Relaxed structures from a DFT study of Mn on In's site in In2O3 (Ia-3)

They can include metastable forms and reference structures, such as a clean host or a free molecule. Learned potentials proposed many of the starting structures, and made any amorphous part.

A periodic cell (In63MnO96, net moment 4 μB), relaxed in HSE06:
160
Lattice="0 -10.157 -10.157 0 -10.157 10.157 -10.157 0 10.157" pbc="T T T"
In -2.156 -10.199 -7.635
O -0.886 -11.67 -6.497
O -1.414 -8.856 -6.055
In -2.535 -12.37 -5.092
In -5.069 -10.161 -5.08
In -0.003 -5.083 -5.081
O -1.426 -13.894 -4.104
O -3.654 -8.817 -4.115
O -4.106 -11.584 -3.735
O -1.342 -11.134 -3.706
O -0.972 -6.505 -3.741
In 0 -12.696 -2.89
In -2.879 -10.165 -2.551
In -2.201 -15.241 -2.53
In -2.2 -5.08 -2.542
In 0 -17.78 -2.191
In -5.093 -12.69 -2.181
In 0 -7.612 -2.191
O -3.748 -14.266 -1.414
O -6.424 -11.126 -1.414
O -1.341 -9.2 -1.43
O -4.105 -8.742 -1.354
O -0.975 -3.661 -1.358
O -0.973 -13.815 -1.349
O -1.423 -16.586 -0.963
O -3.652 -11.504 -0.976
O -1.428 -6.431 -0.979
In -5.089 -15.23 0.01
In -0.001 -15.236 0
In -2.543 -13.042 0.003
In -7.648 -12.333 0.037
In -10.121 -10.178 0.024
In -5.074 -10.158 -0.002
In 0.001 -10.156 0
In -2.543 -7.966 -0.006
In -0.036 -5.057 0.024
In -2.509 -2.902 0.037
O -3.667 -16.591 0.972
O -1.418 -11.503 0.97
O -6.482 -8.801 0.964
O -3.674 -6.435 0.964
O -1.271 -1.459 1.06
O -0.964 -18.918 1.346
O -6.025 -11.577 1.348
O -0.966 -8.731 1.34
O -4.132 -3.658 1.348
O -1.347 -14.269 1.421
O -4.106 -13.821 1.352
O -8.771 -11.082 1.423
O -3.726 -9.193 1.419
O -6.431 -6.043 1.418
O -1.385 -4.153 1.423
In 0 -12.696 2.194
In -5.078 -7.618 2.192
Mn 0 -2.54 2.29
In -2.887 -15.241 2.54
In -2.19 -10.155 2.54
In -7.261 -10.147 2.537
In -2.896 -5.088 2.537
In -5.076 -12.689 2.888
In -10.151 -7.631 2.882
In -0.006 -7.605 2.882
In -5.081 -2.546 2.888
O -4.114 -16.654 3.734
O -1.349 -16.229 3.652
O -6.463 -14.248 3.66
O -9.271 -13.723 3.661
O -0.966 -11.575 3.732
O -3.727 -11.125 3.67
O -8.804 -9.178 3.67
O -6.044 -8.733 3.739
O -4.113 -6.502 3.739
O -1.353 -6.057 3.67
O -6.43 -4.11 3.671
O -3.694 -0.987 3.659
O -3.671 -13.89 4.109
O -6.488 -11.491 4.116
O -1.418 -8.812 4.107
O -8.739 -6.423 4.107
O -3.669 -3.744 4.116
In -2.536 -17.444 5.072
In -5.088 -15.232 5.077
In -7.622 -13.022 5.065
In -2.538 -12.35 5.081
In -10.133 -10.171 5.062
In -5.071 -10.153 5.089
In -7.615 -7.959 5.086
In -2.541 -7.277 5.086
In -5.085 -5.083 5.089
In -0.024 -5.064 5.062
In -7.619 -2.886 5.081
O -6.503 -16.575 6.042
O -1.424 -13.895 6.039
O -8.731 -11.498 6.053
O -3.652 -8.815 6.062
O -6.505 -6.421 6.062
O -6.051 -13.808 6.422
O -4.101 -11.577 6.443
O -9.183 -8.739 6.43
O -0.973 -6.496 6.43
O -6.056 -3.659 6.443
O -6.42 -19.34 6.492
O -3.737 -16.21 6.492
O -8.815 -14.258 6.452
O -1.34 -11.127 6.496
O -6.418 -9.184 6.507
O -3.739 -6.051 6.507
O -8.817 -4.109 6.496
In -5.079 -17.775 7.27
In 0 -12.696 7.271
In -5.078 -7.618 7.286
In -7.277 -15.227 7.606
In -7.956 -10.151 7.627
In -2.871 -10.163 7.632
In -7.285 -5.072 7.632
In -5.064 -12.702 7.976
O -8.816 -16.192 8.727
O -3.733 -14.266 8.743
O -6.409 -11.126 8.743
O -6.053 -16.65 8.803
O -9.183 -11.577 8.808
O -1.332 -9.205 8.759
O -4.103 -8.742 8.82
O -6.054 -6.493 8.819
O -8.825 -6.029 8.759
O -9.182 -1.417 8.799
O -8.729 -18.961 9.178
O -6.505 -13.888 9.182
O -3.619 -11.506 9.227
O -8.734 -8.806 9.194
O -6.539 -3.73 9.227
In -7.614 -17.426 10.151
In -5.082 -15.234 10.155
In -7.614 -12.35 10.16
In -5.067 -10.162 10.167
In -2.533 -7.975 10.165
In -7.624 -7.261 10.166
O -8.739 -13.889 11.127
O -6.49 -8.801 11.129
O -8.887 -3.619 11.218
O -9.191 -16.662 11.497
O -6.051 -11.572 11.508
O -9.193 -6.474 11.503
O -8.81 -11.123 11.578
O -3.715 -9.21 11.586
O -6.442 -6.026 11.586
In -5.078 -7.618 12.35
In -7.966 -15.237 12.697
In -7.27 -10.151 12.697
In -8.001 -5.036 12.679
O -8.808 -9.164 13.809
O -9.191 -13.818 13.89
O -6.043 -8.738 13.892
O -6.486 -11.502 14.266
O -8.743 -6.38 14.259
In -10.154 -10.152 15.232
In -7.621 -7.948 15.229
O -8.733 -11.498 16.196
O -9.185 -8.73 16.573
In -7.957 -10.155 17.771

A periodic cell (In63MnO96, charge +1, net moment 3 μB), relaxed in HSE06:
160
Lattice="0 -10.157 -10.157 0 -10.157 10.157 -10.157 0 10.157" pbc="T T T"
In -2.154 -10.182 -7.647
O -0.963 -11.579 -6.48
O -1.408 -8.813 -6.111
In -2.544 -12.355 -5.088
In 0 -5.079 -5.079
O -1.42 -13.89 -4.113
O -3.652 -8.816 -4.121
O -4.113 -11.577 -3.734
O -1.349 -11.128 -3.687
O -0.97 -6.506 -3.743
In -0.001 -12.703 -2.886
In -2.198 -15.245 -2.544
In -2.886 -10.158 -2.546
In -2.197 -5.088 -2.549
In -0.025 -17.804 -2.154
In -5.088 -12.701 -2.198
O -3.733 -14.27 -1.42
O -6.48 -11.12 -1.422
O -1.346 -9.191 -1.424
O -0.956 -3.664 -1.355
O -0.971 -13.844 -1.349
O -4.109 -8.743 -1.35
O -1.422 -16.637 -0.963
O -3.687 -11.506 -0.971
O -1.415 -6.42 -0.97
In -0.004 -15.241 0.005
In -2.546 -13.043 -0.001
In -7.646 -12.311 -0.025
In -5.084 -10.153 -0.004
In 0 -10.157 0
In -2.538 -7.962 -0.003
In -5.078 -5.078 0
In -2.518 -2.873 -0.031
Mn 0 0 0
O -1.27 -1.251 0.8
O -3.643 -16.595 0.973
O -1.425 -11.503 0.965
O -6.493 -8.802 0.956
O -3.651 -6.414 0.97
O -0.801 -19.043 1.251
O -4.121 -13.809 1.341
O -6.111 -11.566 1.344
O -8.906 -10.957 1.27
O -0.965 -8.732 1.346
O -4.093 -3.641 1.334
O -1.35 -14.266 1.414
O -3.737 -9.187 1.415
O -6.428 -6.048 1.426
O -1.344 -4.046 1.408
In -0.003 -12.695 2.195
In -5.069 -7.608 2.196
In -2.884 -15.234 2.54
In -2.195 -10.154 2.538
In -7.284 -10.126 2.519
In -2.879 -5.062 2.534
In -5.095 -12.691 2.879
In -10.127 -7.638 2.873
In 0.001 -7.611 2.886
In -5.08 -2.54 2.884
O -1.334 -16.22 3.641
O -3.719 -0.973 3.643
O -4.105 -16.654 3.734
O -6.423 -14.262 3.66
O -9.184 -13.8 3.719
O -0.97 -11.572 3.737
O -3.743 -11.127 3.651
O -8.802 -9.201 3.664
O -6.048 -8.731 3.729
O -4.1 -6.494 3.734
O -1.341 -6.036 3.652
O -6.423 -4.1 3.663
O -3.663 -13.891 4.1
O -6.516 -11.491 4.093
O -1.414 -8.807 4.109
O -8.731 -6.428 4.109
O -3.659 -3.734 4.106
In -2.534 -17.435 5.062
In -5.077 -15.234 5.08
In -7.617 -13.041 5.08
In -2.549 -12.354 5.069
In -10.152 -10.161 5.073
In -5.078 -10.157 5.078
In -0.004 -10.153 5.084
In -7.607 -7.961 5.088
In -2.54 -7.273 5.077
In -5.08 -5.08 5.077
In 0 -5.079 5.078
In -7.623 -2.879 5.095
In -5.078 0 5.078
O -1.426 -13.886 6.048
O -8.743 -11.507 6.048
O -6.497 -16.58 6.051
O -3.641 -8.823 6.064
O -6.494 -6.423 6.057
O -6.057 -13.82 6.423
O -4.109 -11.583 6.428
O -9.187 -8.742 6.42
O -0.973 -6.514 6.438
O -6.051 -3.66 6.423
O -6.438 -19.341 6.514
O -3.734 -16.214 6.494
O -8.816 -14.278 6.505
O -1.355 -11.113 6.493
O -6.414 -9.187 6.506
O -3.734 -6.052 6.497
O -8.823 -4.094 6.516
In -5.077 -17.774 7.273
In -0.03 -12.676 7.284
In -5.062 -7.623 7.278
In -7.278 -15.252 7.623
In -7.962 -10.16 7.619
In -2.873 -10.188 7.639
In -7.273 -5.08 7.617
In -5.088 -12.706 7.961
In -10.154 -7.619 7.962
O -8.813 -16.268 8.749
O -3.729 -14.266 8.731
O -6.42 -11.127 8.742
O -8.807 -6.048 8.743
O -6.064 -16.673 8.823
O -9.191 -11.582 8.811
O -4.046 -8.748 8.813
O -6.036 -6.505 8.816
O -1.251 -9.357 8.887
O -9.357 -1.27 8.906
O -6.506 -13.9 9.187
O -3.664 -11.512 9.201
O -8.732 -8.811 9.191
O -6.514 -3.719 9.184
O -8.887 -19.063 9.356
In -7.638 -17.441 10.187
In -7.619 -12.352 10.16
In -5.073 -10.161 10.161
In -2.51 -8.003 10.182
In -7.611 -7.271 10.158
In -10.153 -5.073 10.152
In -5.078 -5.079 10.157
O -8.741 -13.894 11.127
O -6.47 -8.808 11.128
O -8.735 -3.677 11.12
O -9.201 -16.65 11.512
O -6.048 -11.571 11.507
O -9.186 -6.47 11.506
O -8.811 -11.123 11.581
O -3.677 -9.194 11.579
O -6.424 -6.044 11.577
In -10.132 -2.51 12.311
In -5.069 -7.613 12.355
In -7.96 -15.226 12.706
In -7.271 -10.156 12.703
In -7.959 -5.069 12.701
O -8.808 -9.186 13.844
O -9.187 -13.808 13.9
O -6.044 -8.737 13.89
O -6.505 -11.498 14.278
O -8.737 -6.424 14.27
In -7.613 -7.959 15.245
O -8.748 -11.501 16.268
O -9.194 -8.735 16.637
In -8.003 -10.132 17.803

A periodic cell (In63MnO96, net moment 4 μB), relaxed in HSE06:
160
Lattice="0 -10.157 -10.157 0 -10.157 10.157 -10.157 0 10.157" pbc="T T T"
In -2.172 -10.206 -7.637
O -0.959 -11.591 -6.406
O -1.417 -8.817 -6.095
In -2.542 -12.358 -5.072
In -0.005 -10.16 -5.075
In 0.001 -5.079 -5.079
O -1.421 -13.898 -4.102
O -3.649 -8.813 -4.116
O -4.115 -11.579 -3.726
O -1.349 -11.129 -3.653
O -0.969 -6.503 -3.744
In -0.001 -12.701 -2.883
In -2.19 -15.251 -2.532
In -2.893 -10.16 -2.538
In -2.193 -5.078 -2.548
In -5.093 -12.7 -2.19
In -0.003 -7.621 -2.196
O -3.736 -14.271 -1.42
O -6.462 -11.13 -1.428
O -1.349 -9.192 -1.421
O -4.119 -8.743 -1.35
O -0.977 -13.825 -1.343
O -0.961 -3.661 -1.348
O -1.405 -16.621 -0.963
O -3.683 -11.505 -0.963
O -1.423 -6.428 -0.981
In -2.545 -13.04 -0.001
In -7.67 -12.312 -0.026
In -5.099 -10.156 -0.003
In 0.001 -10.157 -0.001
In -2.545 -7.967 -0.005
In -5.078 -5.079 -0.001
In -0.003 -5.084 -0.005
In -2.543 -2.895 0.006
Mn 0.001 0 -0.001
O -3.636 -16.589 0.966
O -1.42 -11.501 0.966
O -6.493 -8.807 0.973
O -3.662 -6.433 0.97
O -1.458 -1.39 0.99
O -0.842 -19.031 1.275
O -4.117 -13.808 1.341
O -6.113 -11.576 1.34
O -8.918 -11.006 1.309
O -0.969 -8.732 1.341
O -1.346 -14.26 1.418
O -3.737 -9.198 1.413
O -6.427 -6.048 1.42
O -1.346 -4.148 1.414
O -4.116 -3.671 1.352
In -5.078 -7.622 2.197
In -0.027 -2.528 2.165
In -2.882 -15.234 2.536
In -2.195 -10.156 2.535
In -7.307 -10.142 2.513
In -2.886 -5.09 2.542
In -5.096 -12.689 2.875
In -10.14 -7.648 2.859
In -5.079 -2.545 2.891
O -1.335 -16.219 3.64
O -3.742 -11.128 3.649
O -4.106 -16.652 3.731
O -6.426 -14.259 3.653
O -9.194 -13.805 3.714
O -0.968 -11.575 3.732
O -8.809 -9.197 3.669
O -6.053 -8.738 3.735
O -4.105 -6.508 3.739
O -1.344 -6.054 3.669
O -6.426 -4.109 3.667
O -3.734 -0.98 3.663
O -3.661 -13.888 4.099
O -6.515 -11.491 4.093
O -1.418 -8.815 4.102
O -8.736 -6.431 4.107
O -3.658 -3.743 4.114
In -2.533 -17.435 5.061
In -5.078 -15.23 5.074
In -7.625 -13.034 5.068
In -2.544 -12.351 5.072
In -5.078 -10.157 5.078
In -7.612 -7.963 5.083
In -2.53 -7.28 5.087
In -5.078 -5.085 5.082
In 0.001 -5.079 5.078
In -7.623 -2.88 5.094
In -5.078 0 5.078
O -6.498 -16.572 6.042
O -1.42 -13.884 6.048
O -8.738 -11.499 6.054
O -3.64 -8.824 6.063
O -6.495 -6.426 6.057
O -6.05 -13.807 6.417
O -4.103 -11.577 6.421
O -9.187 -8.739 6.423
O -0.962 -6.509 6.442
O -6.05 -3.663 6.425
O -6.422 -19.335 6.492
O -3.73 -16.206 6.488
O -8.812 -14.261 6.486
O -1.347 -11.117 6.487
O -6.414 -9.186 6.507
O -3.73 -6.055 6.502
O -8.821 -4.096 6.516
In -5.077 -17.769 7.264
In -0.016 -12.666 7.296
In -5.06 -7.626 7.281
In -7.27 -15.225 7.613
In -7.961 -10.158 7.62
In -2.849 -10.172 7.643
In -7.274 -5.08 7.619
In -10.129 -17.787 7.991
In -5.077 -12.693 7.959
O -8.81 -16.167 8.741
O -3.729 -14.266 8.736
O -6.419 -11.116 8.743
O -8.81 -6.054 8.738
O -6.04 -16.643 8.804
O -9.187 -11.583 8.815
O -1.238 -9.309 8.847
O -4.043 -8.739 8.816
O -6.039 -6.506 8.814
O -9.314 -1.283 8.881
O -8.698 -18.924 9.166
O -6.494 -13.881 9.186
O -3.663 -11.508 9.182
O -8.736 -8.813 9.189
O -6.52 -3.726 9.189
In -7.613 -17.42 10.15
In -10.153 -15.23 10.161
In -7.611 -12.347 10.16
In -5.057 -10.158 10.158
In -2.486 -8.003 10.182
In -7.611 -7.275 10.156
In -5.078 -5.079 10.156
O -8.733 -13.886 11.137
O -6.472 -8.81 11.118
O -8.751 -3.694 11.119
O -9.195 -16.653 11.504
O -6.037 -11.572 11.506
O -9.179 -6.489 11.498
O -8.807 -11.123 11.576
O -3.694 -9.184 11.584
O -6.42 -6.044 11.575
In -5.062 -7.615 12.345
In -10.153 -12.694 12.352
In -7.963 -15.237 12.704
In -7.263 -10.155 12.693
In -7.966 -5.064 12.688
In -10.155 -7.614 13.039
O -8.807 -9.185 13.809
O -9.187 -13.812 13.9
O -6.041 -8.736 13.882
O -6.507 -11.501 14.271
O -8.735 -6.417 14.258
In -10.151 -10.154 15.231
In -7.613 -7.956 15.227
O -8.738 -11.498 16.251
O -9.197 -8.724 16.561
In -7.984 -10.108 17.792

A periodic cell (In63MnO96, charge +1, net moment 3 μB), relaxed in HSE06:
160
Lattice="0 -10.157 -10.157 0 -10.157 10.157 -10.157 0 10.157" pbc="T T T"
In -2.154 -10.191 -7.635
O -0.876 -11.7 -6.602
O -1.407 -8.861 -6.06
In -2.534 -12.371 -5.106
In -5.068 -10.159 -5.08
In -0.002 -5.082 -5.074
O -1.422 -13.891 -4.125
O -3.652 -8.817 -4.114
O -4.101 -11.584 -3.736
O -1.34 -11.133 -3.745
O -0.976 -6.507 -3.732
In 0 -12.696 -2.905
In -2.878 -10.164 -2.556
In -2.2 -15.239 -2.538
In -2.206 -5.085 -2.543
In -0.002 -17.772 -2.197
In -5.084 -12.693 -2.188
O -3.744 -14.263 -1.414
O -0.971 -13.814 -1.362
O -6.426 -11.13 -1.411
O -1.343 -9.195 -1.436
O -4.107 -8.737 -1.346
O -0.985 -3.663 -1.318
O -1.42 -16.586 -0.966
O -3.659 -11.498 -0.971
O -1.428 -6.414 -0.955
In 0 -15.232 -0.004
In -2.541 -13.039 0
In -7.632 -12.352 0.015
In -10.127 -10.166 0.01
In -5.086 -10.151 0
In 0.001 -10.16 -0.004
In -2.545 -7.967 0
In -5.071 -5.084 0
In -0.029 -5.069 0.01
In -2.524 -2.884 0.015
O -3.668 -16.591 0.975
O -1.417 -11.502 0.97
O -6.522 -8.829 0.988
O -3.634 -6.407 0.988
O -1.238 -1.474 1.003
O -0.95 -18.936 1.343
O -4.116 -13.811 1.349
O -6.091 -11.577 1.347
O -0.969 -8.734 1.338
O -4.065 -3.658 1.348
O -1.35 -14.268 1.417
O -3.742 -9.185 1.422
O -6.415 -6.05 1.422
O -8.908 -11.269 1.604
O -1.249 -3.967 1.604
Mn 0 -2.539 2.148
In 0 -12.696 2.196
In -5.078 -7.618 2.207
In -2.888 -15.238 2.541
In -2.192 -10.157 2.541
In -7.278 -10.175 2.569
In -2.879 -5.06 2.569
In -5.078 -12.691 2.886
In -10.151 -7.621 2.88
In -0.006 -7.615 2.88
In -5.079 -2.544 2.886
O -9.28 -13.692 3.555
O -1.353 -6.056 3.65
O -4.114 -16.653 3.734
O -1.349 -16.229 3.658
O -6.471 -14.249 3.656
O -0.966 -11.575 3.739
O -3.73 -11.128 3.662
O -8.803 -9.179 3.651
O -6.046 -8.738 3.747
O -4.111 -6.497 3.746
O -6.427 -4.107 3.662
O -3.685 -0.986 3.656
O -3.672 -13.892 4.111
O -6.477 -11.496 4.12
O -1.417 -8.811 4.108
O -8.74 -6.424 4.108
O -3.679 -3.739 4.12
In -10.124 -10.178 5.038
In -0.032 -5.057 5.038
In -2.537 -17.446 5.072
In -5.088 -15.233 5.077
In -7.622 -13.022 5.05
In -2.537 -12.354 5.084
In -5.065 -10.151 5.091
In -7.613 -7.957 5.087
In -2.543 -7.278 5.087
In -5.092 -5.084 5.091
In -7.62 -2.882 5.084
O -6.505 -16.575 6.043
O -8.734 -11.502 6.032
O -1.423 -13.895 6.062
O -3.649 -8.815 6.062
O -6.507 -6.42 6.062
O -8.816 -14.259 6.413
O -6.056 -13.809 6.421
O -4.097 -11.579 6.441
O -9.183 -8.746 6.418
O -0.973 -6.49 6.417
O -6.06 -3.657 6.441
O -6.417 -19.338 6.494
O -3.739 -16.211 6.494
O -1.334 -11.132 6.508
O -6.416 -9.186 6.508
O -3.74 -6.05 6.508
O -8.823 -4.104 6.509
In -5.078 -17.775 7.272
In 0 -12.696 7.286
In -5.078 -7.618 7.285
In -7.278 -15.229 7.601
In -7.957 -10.153 7.619
In -2.873 -10.159 7.627
In -7.283 -5.077 7.627
In -5.073 -12.699 7.969
In -10.155 -7.62 7.96
O -8.813 -16.197 8.721
O -3.73 -14.262 8.746
O -6.412 -11.129 8.742
O -6.05 -16.655 8.811
O -9.185 -11.578 8.795
O -1.331 -9.201 8.755
O -4.103 -8.74 8.82
O -6.054 -6.496 8.819
O -8.825 -6.034 8.754
O -9.171 -1.416 8.839
O -8.728 -18.978 9.202
O -6.498 -13.895 9.186
O -3.621 -11.495 9.223
O -8.737 -8.807 9.191
O -6.536 -3.74 9.224
In -7.612 -17.425 10.157
In -7.615 -12.353 10.157
In -5.073 -10.157 10.163
In -2.536 -7.97 10.159
In -7.621 -7.266 10.159
In -5.084 -5.078 10.163
O -8.739 -13.891 11.128
O -6.488 -8.802 11.132
O -8.918 -3.605 11.159
O -9.188 -16.658 11.495
O -6.041 -11.582 11.506
O -9.206 -6.457 11.499
O -8.806 -11.125 11.574
O -3.705 -9.212 11.58
O -6.451 -6.024 11.58
In -5.078 -7.618 12.353
In -7.964 -15.236 12.698
In -7.269 -10.155 12.698
In -8.002 -5.045 12.679
O -8.807 -9.164 13.815
O -9.19 -13.817 13.896
O -6.043 -8.739 13.892
O -6.484 -11.501 14.268
O -8.749 -6.375 14.253
In -10.154 -10.153 15.239
In -7.62 -7.946 15.229
O -8.733 -11.498 16.218
O -9.181 -8.729 16.582
In -7.95 -10.15 17.771
